{"compound": "Li2GdDyF8", "space_group": "No. 82", "method": "r2SCAN meta-GGA", "m_h* (ab plane) [m_0]": 24, "m*_h,∥c [m_0]": 21}